DFT results

compound  space group  case  functional  remark  substitution energy [eV]
SrZnSb2  P4/nmm  substitutional yttrium on the strontium site (Y_{Sr}), 1 in 8  HSE06  -  0.08
Mg3NbIr4  P4/mmm  substitutional tin on the magnesium site (Sn_{Mg}) (site 3 of 3), 1 in 12  PBEsol  -  -0.14
LaTaO4  Cmc21  Cu substituting for Ta, 1 in 4  PET-OMat-S (machine-learned potential)  -  11.57
suredaite (PbSnS3)  -  substitutional aluminum on the tin site (Al_{Sn}), 1 in 8  vdW-DF-C09  doubtful: it includes the strain energy of another functional's geometry  -1.14
orthorhombic LaLuO3  -  substitutional hafnium on the lutetium site (Hf_{Lu}), 1 in 8  r²SCAN+rVV10  doubtful: it includes the strain energy of another functional's geometry  1.85
zircon (ZrSiO4)  -  substitutional lithium on the silicon site (Li_{Si}), 1 in 6  PET-OMat-S (machine-learned potential)  -  9.97
cubic CdO2  Pa-3  substitutional fluorine on the oxygen site (F_{O}), 1 in 16  GAM  -  -2.00
Ag2ZnSnS3Te  P1  substitutional iodine on the tellurium site (I_{Te}), 1 in 5  MACE-MPA-0 (machine-learned potential)  -  -0.28